DFT results

formula, space group, system, experiment, theory, remark, result
monoclinic OsLi3O4, "C2/m, #12", "(0 1 0) surface, film thickness 7.2 Å", -, r2SCAN, not the ground state, γ_surf 1.15 J/m^2
BiTeSe4, P2/m, "sheet, 1 layer", -, rVV10, -, cleavage energy Ecl 0.48 J/m^2
tetragonal WNbTa4, "P4/mmm, #123", "(1 1 0) surface, film thickness 6.9 Å", -, PBEsol, -, D(E) averaged from about 0.2 eV below to about 0.2 eV above EF 1.042 states/eV per atom
zircon-type LuVO4, I41/amd, "Fe substituting for V, 1 in 6", -, BLYP, -, total spin moment ms of the cell 3 μB; maximum site-projected spin moment 2.148 μB
Tl3AsSe3, R3m, -, band gap 1.3 eV, LDA, -, calculated band gap 0.67 eV
rhombohedral Pd6Ca2Si, "R-3m, #166", "(0001) surface, film thickness 10.1 Å", -, r2SCAN, -, γ_surf 1.22 J/m^2
rhombohedral Sn2CdZnO6, "R3, #146", -, -, PBEsol, doubtful, "relative permittivity εr (electronic contribution, averaged over directions) 5.120; orientationally averaged refractive index in the long-wavelength limit 2.263"
tetragonal Rb2PoCl6, "I4/m, #87", -, -, PBEsol, doubtful, directional harmonic mean hole mass ⟨1/mh*⟩⁻¹ 2.222 mₑ
trigonal RhIr2, "P-3m1, #164", "(10-10) surface, film thickness 9.3 Å", -, HISS, -, calculated band gap 0.00 eV
tetragonal Pd7MgAs2Te2, "I4/mmm, #139", "neutral Te antisite on the Pd site (6-fold site), 24-atom host supercell, chemical potentials taken from the elemental phases", -, TM, doubtful: it includes the strain energy of another functional's geometry, defect formation energy 1.48 eV
Ti3TaIn2C2, P3m1, "(11-20) surface, 4.7 Å film", -, MACE-MPA-0 (machine-learned potential), -, γ_surf 2.00 J/m^2
MgZrO3, Pnma, -, -, r2SCAN, -, effective mass of electrons 1.13 mₑ
orthorhombic TiCs2P2, "Ibam, #72", "neutral Cs vacancy, 30-atom host supercell, chemical potentials taken from the elemental phases", -, r²SCAN+D3(BJ)-ATM, -, defect formation energy 2.10 eV
rhombohedral Cu3Ni3Ti2, "R32, #155", -, -, r2SCAN, -, mean atomic volume 12.2 Å3/atom
tetragonal Al4CuCoRu2, "P4mm, #99", "(1 1 0) surface, film thickness 8.4 Å", -, HSE06, doubtful: it includes the strain energy of another functional's geometry, γ_surf 2.00 J/m^2
Mn7CdO12, Im-3, "neutral Mn vacancy (6-fold site), 40-atom cell", -, HSE06, -, D(E) averaged from about 0.4 eV below to about 0.4 eV above EF 0.085 states/eV per atom; spin polarization near the Fermi level 100 %; total spin moment ms of the cell 47 μB; maximum site-projected spin moment 3.509 μB
Y2Cu3Si, Fmmm, "neutral Cu vacancy (site 1 of 2), 36-atom cell", -, r²SCAN+SOC, -, D(E) averaged from about 0.4 eV below to about 0.4 eV above EF 0.565 states/eV per atom
hexagonal Sn2Cu2Pd, "P-6m2, #187", -, -, SOGGA, -, D(E) averaged from about 0.2 eV below to about 0.2 eV above EF 0.287 states/eV per atom
α-Ta2C, "P-3m1, #164", -, -, HSE06, -, D(E) averaged from about 0.4 eV below to about 0.4 eV above EF 0.182 states/eV per atom
Nb5Ir4Rh, P4/mmm, "(101) surface, 11.2 Å film", -, HSE06, -, calculated band gap 0.00 eV
tetragonal Mo5W4Ta, "P4/mmm, #123", "(1 0 1) surface, film thickness 12.4 Å", -, PBEsol, -, γ_surf 3.83 J/m^2
tetragonal In4NAs3, "P-4m2, #115", "neutral native N interstitial, supercell of 32 atoms", -, PBEsol, doubtful, total spin moment ms of the cell 0.185 μB; maximum site-projected spin moment 0.043 μB
hexagonal CuYCd, "P-62m, #189", -, -, r2SCAN, -, D(E) averaged from about 0.4 eV below to about 0.4 eV above EF 0.671 states/eV per atom
Au3In2Bi2, C2/m, "(001) surface, 11.5 Å film", -, HSE12s, -, calculated band gap 0.00 eV
orthorhombic Ge5Si2, "Imma, #74", "neutral Ge vacancy (site 1 of 3), 28-site supercell, μ_Si at the Si-rich limit", -, PET-MAD-S 1.6 (machine-learned potential), doubtful: a label or description may not fit the structure that was computed, defect formation energy 2.60 eV
In4HgSe3, Pmn21, -, -, r2SCAN, -, mean atomic volume 33.0 Å3/atom
trigonal Al4N2PAs, "P3m1, #156", "neutral Li at an interstitial site, 32-atom host supercell, chemical potentials taken from the elemental phases", -, PBEsol+D3(BJ)+SOC, doubtful: it includes the strain energy of another functional's geometry, defect formation energy 0.08 eV
orthorhombic W4VGe2Si8, "Fmm2, #42", "neutral Ge antisite on the W site (next to 3 Ge and 7 Si), supercell of 45 atoms", -, PBEsol, -, D(E) averaged from about 0.4 eV below to about 0.4 eV above EF 0.223 states/eV per atom
kotulskite (PdTe), "P6_3/mmc, #194", "(10-10) surface, film thickness 7.2 Å", -, SCAN+rVV10, -, γ_surf 0.61 J/m^2
orthorhombic Ni3CuIr4, "Fmm2, #42", -, -, r2SCAN, -, mean atomic volume 12.7 Å3/atom
NbW3Se8, Imm2, "Fe substituting for W (site 1 of 2), 1 in 6", -, MACE-MPA-0 (machine-learned potential), doubtful: it includes the strain energy of another functional's geometry, ΔE_sub 1.33 eV
trigonal Sn2NiPd, "P-3m1, #164", "(10-10) surface, film thickness 3.5 Å", -, r2SCAN, doubtful, work function φ 4.47 eV